First-principles data

At the PBEsol level, tetragonal Pd5YMgP2 (space group P4/mmm) shows a formation energy of -0.91 eV per atom.